First-principles data

An O atom (bonded to 2 In and 1 Ga; 3.94 Å from the defect) at an O vacancy (charge 0; the missing O was bonded to 1 In and 3 Zn; nearest metals Zn at 1.8 Å, In at 1.9 Å, Zn at 2.3 Å and Zn at 2.7 Å) in amorphous InGaZnO$_4$ with a low mass density of 5.24 g cm⁻³ was studied in HSE06 on r²SCAN geometries (remark: such values missed their lab check; a learned potential made the glass), where its electric quadrupole coupling constant C_Q of the O-17 nucleus equals 3.28 MHz.